DFT results

Calculations on Y5Ge3 (space group P63/mcm) with r2SCAN+rVV10 yield an electronic density of states near the Fermi level (within about 0.4 eV) of 0.526 states/eV per atom.
With PBEsol, we obtain for Zr2GaS4 (space group P2/m) an electronic density of states near the Fermi level (within about 0.4 eV) of 0.323 states/eV per atom.
With vdW-DF-C09, we obtain for Ir_Ti (12-fold site) in Ti5Se4 (space group I4/m) (1 in every 15 substituted) an electronic density of states near the Fermi level (within about 0.4 eV) of 0.788 states/eV per atom.
Calculations on Au substituting for Zn in TaNi6Zn (space group P-6m2) (1 in 6) with r2SCAN+SOC yield an electronic density of states near the Fermi level (within about 0.4 eV) of 0.821 states/eV per atom.
With r2SCAN, we obtain for Pb substituting for In in InGa2 (space group Fd-3m) (1 in 8) (remark: doubtful) an electronic density of states near the Fermi level (within about 0.4 eV) of 0.458 states/eV per atom.
Calculations on V_Se[0] (next to 3 Hf) in a sheet of Hf2TaSe6 (periodic cell with 27 atoms) with r2SCAN (remark: doubtful) yield an electronic density of states near the Fermi level (within about 0.4 eV) of 0.365 states/eV per atom.
Calculations on Y6AsP4Bi (space group C2/m) with PBEsol yield an electronic density of states near the Fermi level (within about 0.4 eV) of 0.165 states/eV per atom and an alloy formation enthalpy from the C2/m parent compounds Y6As5Bi and Y6P5Bi of 3.333 meV/atom.
With MS-B86bl, we obtain for TaNb2MoW2 (space group C2/m) an electronic density of states near the Fermi level (within about 0.4 eV) of 0.718 states/eV per atom.
Calculations on Ru_Ir[0] in La2RuIrP2O2 (space group P-4m2) (periodic cell with 32 atoms) with r2SCAN+rVV10 yield an electronic density of states near the Fermi level (within about 0.4 eV) of 0.140 states/eV per atom.
Calculations on Y_i[0] in Y6SbTe3S2 (space group C2/m) (periodic cell with 36 atoms) with LDA yield an electronic density of states near the Fermi level (within about 0.4 eV) of 0.464 states/eV per atom.
Calculations on Si_Ga in Pt2Ga2Al (space group P-3m1) (1 in every 18 substituted) with r2SCAN-L yield an electronic density of states near the Fermi level (within about 0.4 eV) of 0.199 states/eV per atom.
With optB88-vdW, we obtain for IrRh7 (space group Fm-3m) an electronic density of states near the Fermi level (within about 0.4 eV) of 1.323 states/eV per atom.
With rMS-RPBEl, we obtain for V_S[0] in TiPt2S2Se4 (space group P-3m1) (periodic cell with 36 atoms) an electronic density of states near the Fermi level (within about 0.4 eV) of 0.319 states/eV per atom.
Calculations on V_Al[0] (next to 10 Al and 2 Cu) in CuAl7 (space group Fm-3m) (periodic cell with 64 atoms) with PBEsol yield an electronic density of states near the Fermi level (within about 0.4 eV) of 0.397 states/eV per atom.
Calculations on Ni substituting for Cr (site 2 of 3) in Cr5B6 (space group Cmmm) (1 in 20) with PBEsol yield an electronic density of states near the Fermi level (within about 0.4 eV) of 0.643 states/eV per atom.
Calculations on Fe5Si3 (space group Cmmm) with PBEsol yield an electronic density of states near the Fermi level (within about 0.4 eV) of 0.588 states/eV per atom, a DOS spin polarization near E_F of 24.85 %, a maximum site-projected spin moment of 2.523 μB, a magnetocrystalline anisotropy K per atom (K > 0 for an easy axis) of -0.012 meV/atom, a K_u of -0.186 MJ/m³ and a μ_orb of the most magnetic element of 0.008 μB. When Fe5Si3 (Mn5Si3 type, P63/mcm) is measured, the ordered moment is 1.05 μB (for Fe, one of two inequivalent Fe sites).